Se on Zn's site in HgZn3Se4 [Pmn21] (site 2a at 0 0.83 0.49) was studied in r2SCAN+rVV10 with HSE06 band edges, where its emission width at 300 K (hole capture at charge -2) equals 0.32 eV.
Within r2SCAN+rVV10, sulvanite-type copper tantalum telluride(100) (terminated by half a layer of Cu over 2 Te) is found to have an outer atoms move out from slab middle (Cu) of -0.38 Å.
Ca₃Ir₃Zn(001) [Cmcm, No. 63] (terminated by half a layer of Zn over Ir) was studied in DFT (r2SCAN), where its outer atoms move out from slab middle (Zn) equals -0.17 Å.
Within r2SCAN+U, triclinic bismuth nickelate(1̄12) (terminated by half a layer of O over half a layer of O, 2 O and O) is found to have a surface energy of 1.06 J/m2.
A Sn_In center in BiInSe₃ [R3m, No. 160] (growth conditions giving the lowest defect formation energy) was studied in r2SCAN+rVV10 with HSE06 band edges, where its formation energy with Fermi level at valence band top (charge +1) equals -0.41 eV, its formation energy with Fermi level at valence band top (charge 0) equals 0.36 eV and its formation energy with Fermi level at valence band top (charge -1) equals 1.17 eV.
Within r2SCAN with HSE06 band edges, a Li_Sr center in Sr₂ZnPdO₅ [Cmc2₁, No. 36] (4a site (0, 0.1, 0), in equilibrium with the host's decomposition products) is found to have a formation energy with Fermi level in mid gap of 1.18 eV.
Within r2SCAN+rVV10 with HSE06 band edges, an As_Se center in CuAlP₂Se₆ [R3, No. 146] (Wyckoff site 9b, x = 0.03, y = 0.65, z = 0.98) is found to have a zero phonon line (hole capture at charge -1) of 1.19 eV, a relaxation energy (hole capture at charge -1) of 0.41 eV, a mean phonon energy (hole capture at charge -1) of 15 meV, a lower bound on the Huang Rhys factor (hole capture at charge -1) of 27.8, a classical barrier to nonradiative capture (hole capture at charge -1) of 0.38 eV and an emission peak if radiative (hole capture at charge -1) of 0.78 eV.
Within r2SCAN with HSE06 band edges, a Hᵢ center in RbZnBe₃F₉ [P6̄c2, No. 188] (growth conditions giving the lowest defect formation energy) (remark: further charges may be stable) is found to have a formation energy with Fermi level at valence band top (charge +1) of -2.74 eV, a formation energy with Fermi level at valence band top (charge 0) of 3.18 eV and a formation energy with Fermi level at valence band top (charge -1) of 9.09 eV.
A V_O× center in Ca₄PtO₆ [R3̄c, No. 167] (O-rich regime) was studied in DFT (r2SCAN), where its defect formation energy equals 3.36 eV.
Within hybrid DFT (HSE06), a Sb_Te center in BaTeS₃ [Pnma, No. 62] (remark: further charges may be stable) is found to have a transition level above valence band (+1/-1) of 0.95 eV and a transition level below conduction band (+1/-1) of 1.73 eV.
A nearest-neighbor Al_Zn–V_S pair in cubic zinc sulfide was studied in DFT (r2SCAN), where its transition level above valence band (+3/+1) equals 0.54 eV and its transition level above valence band (+1/-1) equals 1.99 eV.
Sn vacancy in Zn2SnSiAs4 [I-4] was studied in r2SCAN with HSE06 band edges (remark: further charges may be stable), where its transition level above valence band (+2/+1) equals 0.31 eV, its transition level below conduction band (+2/+1) equals 1.05 eV, its transition level above valence band (+1/0) equals 0.46 eV, its transition level below conduction band (+1/0) equals 0.91 eV, its transition level above valence band (0/-3) equals 1.00 eV and its transition level below conduction band (0/-3) equals 0.37 eV.